DFT results

| crystal | system | method | remark | thermodynamic threshold energy at 0 K [eV] |
|---|---|---|---|---|
| gas-phase dissociative electron attachment e⁻ + WCl5(OMe2) → WCl5⁻ + Me2O | - | B2GP-PLYP-D3(BJ)//ωB97X-D3(BJ) | not checked against measurements | -2.37 |
| dissociative ionization of gaseous HfCl$_{4}$(OH$_{2}$) by electron impact to give HfCl$_{4}$ + H$_{2}$O⁺ + 2 e⁻ | - | B2GP-PLYP-D3(BJ)//ωB97X-D3(BJ) | not checked against measurements | 13.12 |
| gas-phase dissociative ionization e⁻ + SnH2(tBu) → SnH(tBu) + H⁺ + 2 e⁻ | - | B2GP-PLYP-D3(BJ)//ωB97X-D3(BJ) | not checked against measurements | 15.52 |
| the gas-phase dissociative electron attachment e⁻ + SiH2Br → SiH2 + Br⁻ | - | CCSD(T)//ωB97X-D3(BJ) | not checked against measurements | -0.33 |
| electron-impact ion-pair formation from gas-phase RuO$_{2}$I giving RuO$_{2}$⁺ and I⁻ | - | r2SCAN-D4//ωB97X-D3(BJ) | not checked against measurements | 9.39 |
| gas-phase dissociative ionization e⁻ + BMe2(NEtMe) → BMe(NEtMe)⁺ + CH3 + 2 e⁻ | - | PBE0-D3(BJ)//ωB97X-D3(BJ) | not checked against measurements | 9.80 |
| the gas-phase dissociative ionization e⁻ + LaF3 → LaF2⁺ + F + 2 e⁻ | - | r2SCAN-D4//ωB97X-D3(BJ) | not checked against measurements | 12.26 |
| dissociative electron attachment to gas-phase TaCl$_{2}$I yielding TaCl$_{2}$⁻ + I | - | r2SCAN-D4//ωB97X-D3(BJ) | not checked against measurements; a ground state's spin is unsure | 2.18 |
| CH$_{3}$CHN⁺ (rearranged structure) + CH$_{3}$⁻ ion-pair channel of electron collisions with NiPr in the gas phase | parent molecule: isopropylnitrene | CCSD(T)//ωB97X-D3(BJ) | not checked against measurements | 7.24 |
| gas-phase dissociative ionization e⁻ + TiCpF3 → TiCpF2 + F⁺ + 2 e⁻ | - | PBE0-D3(BJ)//ωB97X-D3(BJ) | not checked against measurements | 22.61 |
| dissociative electron attachment to gas-phase CoF$_{2}$Cl yielding Cl⁻ and CoF$_{2}$ | - | CCSD(T)//ωB97X-D3(BJ) | not checked against measurements | -1.52 |
| electron-impact cracking of BFI gas to BF⁺ + I + 2e⁻ | - | r2SCAN-D4//ωB97X-D3(BJ) | not checked against measurements | 12.43 |
| gas-phase dissociative electron attachment e⁻ + AlCl3(PMe3) → AlCl3⁻ + PMe3 | - | B2GP-PLYP-D3(BJ)//ωB97X-D3(BJ) | not checked against measurements | 0.34 |
| gas-phase dissociative electron attachment e⁻ + AlCl2(dmae) → AlCl2⁻ + dmae | dmae: 2-dimethylaminoethoxo | r2SCAN-D4//ωB97X-D3(BJ) | not checked against measurements | 3.57 |
| electron-impact ion-pair formation from gas-phase WHF$_{3}$ giving WF$_{3}$⁺ and H⁻ | - | B2GP-PLYP-D3(BJ)//ωB97X-D3(BJ) | not checked against measurements; a ground state's spin is unsure | 10.72 |
| the gas-phase dissociative electron attachment e⁻ + B(iPr)Cl2 → BCl2 + iPr⁻ | - | PBE0-D3(BJ)//ωB97X-D3(BJ) | not checked against measurements | 4.44 |
| gas-phase dissociative electron attachment e⁻ + NbEtCl4 → NbEtCl3 + Cl⁻ | - | B2GP-PLYP-D3(BJ)//ωB97X-D3(BJ) | not checked against measurements | -0.22 |
| gas-phase ion-pair formation e⁻ + MoCl4(NEt2) → MoCl3(NEt2)⁺ + Cl⁻ + e⁻ | - | ωB97M-V//ωB97X-D3(BJ) | not checked against measurements | 6.17 |
| electron-impact cracking of PHCl gas to PCl⁺ + H + 2e⁻ | - | PBE0-D3(BJ)//ωB97X-D3(BJ) | not checked against measurements | 12.23 |
| gas-phase dissociative ionization e⁻ + SeCl(OiPr) → SeCl⁺ + OiPr + 2 e⁻ | - | ωB97M-V//ωB97X-D3(BJ) | not checked against measurements | 11.69 |
| process e⁻ + GeH$_{2}$(C$_{2}$H$_{4}$) → GeH$_{2}$⁻ + C$_{2}$H$_{4}$ (DEA, gas phase) | - | r2SCAN-D4//ωB97X-D3(BJ) | not checked against measurements | -0.29 |
| gas-phase negative-ion formation process ScI + e⁻ → I⁻ + Sc | - | PBE0-D3(BJ)//ωB97X-D3(BJ) | not checked against measurements; a ground state's spin is unsure | 0.34 |
| dissociative ionization of gaseous SiCl by electron impact to give Si + Cl⁺ + 2 e⁻ | - | ωB97M-V//ωB97X-D3(BJ) | not checked against measurements | 17.45 |
| gas-phase dissociative ionization e⁻ + GaH2(NHtBu) → GaH(NHtBu) + H⁺ + 2 e⁻ | - | B2GP-PLYP-D3(BJ)//ωB97X-D3(BJ) | not checked against measurements | 16.96 |
| dissociative electron attachment to gas-phase NbOBr$_{2}$ yielding Br⁻ and NbOBr | - | ωB97M-V//ωB97X-D3(BJ) | not checked against measurements | 0.82 |
| gas-phase dissociative ionization e⁻ + TaO(OMe) → Ta(OMe) + O⁺ + 2 e⁻ | - | r2SCAN-D4//ωB97X-D3(BJ) | not checked against measurements | 22.18 |
| the gas-phase dissociative electron attachment e⁻ + Hacnac → CH3NHC(CH3)CHCO⁻ + CH3 | parent molecule: 4-methylamino-3-penten-2-one | ωB97M-V//ωB97X-D3(BJ) | not checked against measurements; a ground state's spin is unsure | 3.60 |
| gas-phase ion-pair formation e⁻ + Si(NMe2)(OEt) → Si(OEt)⁺ + NMe2⁻ + e⁻ | - | ωB97M-V//ωB97X-D3(BJ) | not checked against measurements | 9.44 |
| gas-phase dissociative electron attachment e⁻ + Ru(EtCp)(CO) → Ru(CO) + EtCp⁻ | - | PBE0-D3(BJ)//ωB97X-D3(BJ) | not checked against measurements | 1.88 |
| the gas-phase ion-pair formation e⁻ + NbI3 → NbI2⁺ + I⁻ + e⁻ | - | r2SCAN-D4//ωB97X-D3(BJ) | not checked against measurements | 7.57 |
| gas-phase dissociative ionization e⁻ + ZrEtCl → ZrCl⁺ + C2H5 + 2 e⁻ | - | r2SCAN-D4//ωB97X-D3(BJ) | not checked against measurements; a ground state's spin is unsure | 9.44 |
| free-electron attachment to gas-phase V(SH) producing the atomic vanadium anion and neutral SH | - | B2GP-PLYP-D3(BJ)//ωB97X-D3(BJ) | not checked against measurements | 2.65 |